Simulation summary

| formula | symmetry | case | functional | remark | result |
|---|---|---|---|---|---|
| Li$_{3}$Cr$_{2}$MoO$_{6}$ | C2/m | - | PET-OMat-S (machine-learned potential) | - | volume 10 Å³/atom |
| AgCd$_{2}$GaTe$_{4}$ | I$\bar{4}$2m | - | DFT (PBEsol) | without LO-TO splitting | highest zone-center phonon frequency 194 cm-1 |
| HfIrCu | Cmcm | - | DFT (PBEsol) | - | density of states within about 0.2 eV of the Fermi level 0.574 states/eV per atom; shear modulus (Hill average) 72.96 GPa; Young's modulus (Hill average) 195.3 GPa; Poisson's ratio (Hill average) 0.338; longitudinal speed of sound in a polycrystal 4.431 km/s; transverse speed of sound in a polycrystal 2.190 km/s |
| CoSi | Pnma | (001) plane strained biaxially by +2.4% | MACE-MPA-0 (machine-learned potential) | - | volume 12 Å³/atom |